Calculated properties

EuHCl (europium hydride chloride) [#129] by HSE06 → calculated widest band gap in the vicinity of the Fermi level 1.792 eV, calculated HOMO-LUMO gap 1.792 eV, max. atomic spin moment m_s 6.713 Bohr magnetons
Br5 Sn2 Tl1 [#69], indium replacing tin (InSn), 1 out of 8 by HSE06 (remark: doubtful: it includes the strain energy of another functional's geometry) → ΔE_sub 0.53 eV
Hf1 Pt1 Sc1 [#62], nickel replacing platinum (NiPt), 1 out of 8 by MACE-MPA-0 (machine-learned potential) → ΔE_sub 1.71 eV
C5 Nb1 Si4 [#160], neutral carbon vacancy (VC) (site 4 of 5), 40 atoms/cell by r2SCAN (remark: doubtful: the average over energy may be far from the value at the Fermi level itself, and can even change the other way) → near-Fermi-level density of states (DOS, window half-width ≈ 0.4 eV) 0.219 states/eV per atom
Hf1 Nb11(0 1 0) surface [#65], film thickness 20.9 Å by AM05 → workfunction 4.07 eV
Ag1 As4 Ba2 Cu3 [#115], neutral antisite arsenic on the copper sublattice (AsCu) (5-fold site), 30 atoms/cell by r2SCAN → mean radial shift ⟨Δr⟩ of the defect's first neighbours (negative if inward) 0.142 angstrom, max. displacement of host atoms 0.174 angstrom
Ba4SiCl4 [C2/m], (110) surface, 13.2 Å film by r2SCAN → EA 1.85 eV
Ca1 Co1 Ni1 Si2 [#119], neutral antisite nickel on the silicon sublattice (NiSi), 25 atoms/cell by r2SCAN+rVV10 → near-Fermi-level density of states (DOS, window half-width ≈ 0.4 eV) 0.609 states/eV per atom
Ca2 La1 Ni1(1 1 0) surface [#99], film thickness 10.0 Å by MACE-MPA-0 (machine-learned potential) → surface energy per unit area 0.48 J/m2
ordered Si0.75Ge0.25O2 [#81] by PBEsol → threshold energy for strong absorption (10 per micrometer) 6.363 eV, reflectivity at 589 nm 5.030 %, refractive index n (λ = 589 nm) 1.578, absorption index k at 589 nm 0.000, refractive index n (λ = 193 nm) 1.990, absorption index k at 193 nm 0.187
Al1 Au1 Mo1 Ti1 [#47], neutral antisite aluminum on the titanium sublattice (AlTi), 32-atom supercell, referenced to the pure elements by PET-OMat-S (machine-learned potential) → formation energy 0.38 eV
As3 In8 N3 P2 [#6], selenium replacing phosphorus (SeP) (site 2 of 2), 1 out of 4 by optB86b-vdW (remark: doubtful: it includes the strain energy of another functional's geometry) → ΔE_sub -0.94 eV